compound, system, theory, remark, result
reaction Ru(dmbd)(CO)3* + O* → Ru(dmbd)(CO)2* + CO2* on Ru(0001) precovered with 5.0 O per nm², "1.59 nm² cell, dmbd: 2,3-dimethylbutadiene", harmonic transition-state theory on RPBE//rev-vdW-DF2, "only an estimate, as no saddle converged; may be too fast, as any rise to the separated fragments isn't counted", "log10 k_fwd (s⁻¹ per site, unit coverages) at 200 °C -4.9; log10 k_fwd (s⁻¹ per site, unit coverages) at 300 °C -1.6; log10 k_fwd (s⁻¹ per site, unit coverages) at 400 °C 0.8"
bond scission of adsorbed MoOF that gives MoO* and F* on molybdenum (321), -, harmonic transition-state theory on rev-vdW-DF2, this method missed its lab check on barriers, "log10(k1/s⁻¹), forward step, T = 200 °C 8.2; log10(k1/s⁻¹), forward step, T = 300 °C 9.0; log10(k1/s⁻¹), forward step, T = 400 °C 9.6; log10 of the reverse rate constant in s⁻¹ at 300 °C, per site at unit coverages 4.6"